Calculations on an O atom (bonded to 4 In; 3.72 Å from the defect) at interstitial H (charge -1; as a hydroxyl; nearest metals In at 2.5 Å, In at 2.7 Å, Zn at 2.8 Å, Zn at 2.8 Å and In at 2.9 Å) in amorphous In-Ga-Zn oxide (In:Ga:Zn = 2:1:1) with LAK on r²SCAN geometries (remark: such values missed their lab check; a learned potential made the glass; the structure isn't a minimum in HSE06; metals trap two of the electrons, and in HSE06 such forms are almost never as stable as charge +1; includes a lasting rearrangement of the glass) yield a ¹⁷O quadrupole coupling C_Q (eQV_zz/h) of -2.59 MHz.
Calculations on an O atom (bonded to 2 In and 1 Ga at 1.82 to 2.11 Å) in amorphous In-Ga-Zn oxide (In:Ga:Zn = 2:2:1) (defect-free, quenched sample 4) with LAK on r²SCAN geometries (remark: such values missed their lab check; a learned potential made the glass) yield a ¹⁷O quadrupole coupling C_Q (eQV_zz/h) of 4.12 MHz.
With HSE06 on r²SCAN geometries, we obtain for an O atom (of a hydroxyl; neighbours Ga at 1.90 Å (which has 4 O), Ga at 1.98 Å (3 O); H at 1.003 Å; 1.0 Å from the defect) at interstitial H (charge -1; as a hydroxyl; nearest metals Ga at 2.5 Å, Ga at 2.7 Å, In at 2.8 Å, In at 3.0 Å and Ga at 3.2 Å) in amorphous In-Ga-Zn oxide (In:Ga:Zn = 2:3:1) (remark: such values missed their lab check; a learned potential made the glass; it may ionize in a larger cell; metals trap two of the electrons, and in HSE06 such forms are almost never as stable as charge +1; the sign means little, as η is near 1) a ¹⁷O quadrupole coupling C_Q (eQV_zz/h) of 5.58 MHz and an asymmetry parameter η of the electric field gradient tensor of 0.91.
Calculations on an O atom (bonded to 3 In and 1 Zn at 2.00 to 2.22 Å) in a-InGaZnO4 (cooling rate 270 K/ps) (defect-free, quenched sample 6) with r²SCAN with semicore states (remark: such values missed their lab check; a learned potential made the glass; the sign means little, as η is near 1) yield a ¹⁷O quadrupole coupling C_Q (eQV_zz/h) of -1.90 MHz.
Calculations on an O atom (bonded to 2 In and 2 Zn; 3.68 Å from the defect) at interstitial H (charge -1; as H on metal; nearest metals Ga at 1.8 Å, In at 1.8 Å, Zn at 2.5 Å, In at 2.8 Å and Ga at 2.8 Å) in amorphous In-Ga-Zn-O (In:Ga:Zn = 4:2:3) with DFT (r2SCAN) (remark: such values missed their lab check; a learned potential made the glass; usually not the lowest form at this charge) yield a ¹⁷O quadrupole coupling C_Q (eQV_zz/h) of 2.27 MHz and an asymmetry parameter η of the electric field gradient tensor of 0.04.
Calculations on an O atom (bonded to 2 In and 2 Zn; 3.93 Å from the defect) at interstitial H (charge +1; as a hydroxyl; nearest metals Zn at 2.2 Å, Zn at 2.3 Å, In at 2.4 Å, Zn at 2.8 Å and In at 2.9 Å) in amorphous indium zinc oxide with an atomic In:Zn ratio of 1:1 with HSE06 on r²SCAN geometries (remark: such values missed their lab check; a learned potential made the glass) yield a ¹⁷O quadrupole coupling C_Q (eQV_zz/h) of 2.84 MHz.
With LAK on r²SCAN geometries, we obtain for an O atom (of a hydroxyl; neighbours In at 2.27 Å (which has 6 O), In at 2.33 Å (6 O); H at 0.978 Å; 0.98 Å from the defect) at interstitial H (charge +1; as a hydroxyl; nearest metals In at 2.6 Å, In at 2.8 Å, In at 2.9 Å, In at 3.2 Å and In at 3.3 Å) in amorphous In2O3 (remark: such values missed their lab check; a learned potential made the glass) a ¹⁷O quadrupole coupling C_Q (eQV_zz/h) of -6.12 MHz and an asymmetry parameter η of the electric field gradient tensor of 0.42.
Calculations on an O atom (bonded to 3 In and 1 Ga at 2.12 to 2.22 Å) in amorphous indium gallium oxide with an atomic In:Ga ratio of 1:1 (defect-free, quenched sample 3) with LAK on r²SCAN geometries (remark: such values missed their lab check; a learned potential made the glass) yield a ¹⁷O quadrupole coupling C_Q (eQV_zz/h) of 3.02 MHz.
Calculations on an O atom (bonded to 2 In and 1 Ga; 3.68 Å from the defect) at interstitial H (charge +1; as a hydroxyl; nearest metals Ga at 2.4 Å, Ga at 2.6 Å, In at 2.6 Å, Ga at 2.8 Å and Ga at 2.9 Å) in amorphous In-Ga-Zn-O (In:Ga:Zn = 1:4:1) with LAK on r²SCAN geometries (remark: such values missed their lab check; a learned potential made the glass; includes a lasting rearrangement of the glass) yield a ¹⁷O quadrupole coupling C_Q (eQV_zz/h) of 4.62 MHz.
With LAK on r²SCAN geometries, we obtain for an O atom (bonded to 3 In and 1 Ga; 3.06 Å from the defect) at an O vacancy (charge 0; the missing O was bonded to 3 In and 1 Ga; nearest metals Ga at 1.4 Å, In at 1.8 Å, In at 2.3 Å, In at 2.9 Å and Ga at 3.7 Å) in amorphous In-Ga-Zn-O (In:Ga:Zn = 3:2:1) (remark: such values missed their lab check; a learned potential made the glass; the structure isn't a minimum in HSE06) a ¹⁷O quadrupole coupling C_Q (eQV_zz/h) of 2.65 MHz.
With DFT (r2SCAN), we obtain for an O atom (bonded to 1 In and 2 Ga at 1.82 to 2.09 Å) in amorphous In-Ga-Zn-O (In:Ga:Zn = 1:3:2) (defect-free, quenched sample 2) (remark: such values missed their lab check; a learned potential made the glass) a ¹⁷O quadrupole coupling C_Q (eQV_zz/h) of 4.47 MHz and an asymmetry parameter η of the electric field gradient tensor of 0.07.
With LAK on r²SCAN geometries, we obtain for an O atom (bonded to 1 Ga and 3 Zn; 3.69 Å from the defect) at an O vacancy holding one H (charge +1; as H on metal; the missing O was bonded to 1 Ga and 2 Zn; nearest metals Ga at 1.8 Å, Zn at 1.9 Å, Zn at 2.3 Å, Zn at 2.6 Å and Ga at 3.3 Å) in amorphous In-Ga-Zn-O (In:Ga:Zn = 1:3:6) (remark: such values missed their lab check; a learned potential made the glass; the sign means little, as η is near 1) a ¹⁷O quadrupole coupling C_Q (eQV_zz/h) of 1.84 MHz.
Calculations on an O atom (bonded to 1 In and 3 Zn at 1.97 to 2.16 Å) in amorphous In-Ga-Zn-O (In:Ga:Zn = 1:1:4) (defect-free, quenched sample 3) with r²SCAN with semicore states (remark: such values missed their lab check; a learned potential made the glass) yield a ¹⁷O quadrupole coupling C_Q (eQV_zz/h) of 2.19 MHz.
Calculations on an O atom (bonded to 4 In; 3.29 Å from the defect) at an O vacancy (charge 0; the missing O was bonded to 3 In and 1 Ga; nearest metals Ga at 1.5 Å, In at 1.8 Å, In at 2.3 Å, In at 2.8 Å and In at 3.8 Å) in amorphous In-Ga-Zn-O (In:Ga:Zn = 4:1:1) with HSE06 on r²SCAN geometries (remark: such values missed their lab check; a learned potential made the glass) yield a ¹⁷O quadrupole coupling C_Q (eQV_zz/h) of -2.23 MHz.
Calculations on an O atom (bonded to 2 In and 2 Zn at 1.98 to 2.17 Å) (the lower in coupling of 2 such) in amorphous In-Ga-Zn oxide (In:Ga:Zn = 5:1:3) (defect-free, quenched sample 1) with DFT (r2SCAN) (remark: such values missed their lab check; a learned potential made the glass) yield a ¹⁷O quadrupole coupling C_Q (eQV_zz/h) of -2.63 MHz and an asymmetry parameter η of the electric field gradient tensor of 0.67.
With HSE06 on r²SCAN geometries, we obtain for an O atom (bonded to 2 In and 1 Zn; 2.85 Å from the defect) at an O vacancy (charge 0; the missing O was bonded to 1 In, 1 Ga and 2 Zn; nearest metals In at 1.4 Å, Zn at 1.8 Å, Zn at 2.6 Å, Ga at 3.0 Å and Ga at 3.6 Å) in amorphous In-Ga-Zn oxide (In:Ga:Zn = 3:1:2) (remark: such values missed their lab check; a learned potential made the glass) a ¹⁷O quadrupole coupling C_Q (eQV_zz/h) of 5.81 MHz.